First-principles data

rock salt TiC (Fm-3m, No. 225) / DFT (PBE) / stiffness matrix element C44: 169.9 GPa / polycrystalline Poisson's ratio ν (Hill average): 0.210 / vL (polycrystal): 10.02 km/s / vt (polycrystal): 6.072 km/s / ΘD (elastic): 921.9 K [observed: C44 178 GPa (halite, single crystal), Poisson's ratio 0.191, longitudinal speed of sound 10.03 km/s (298 K), transverse speed of sound 6.1 km/s (ceramic, 96% dense, pulse-echo ultrasonic), Debye temperature 845 K (calorimetric, per gram-atom basis, average or preferred value, low-temperature heat capacity)]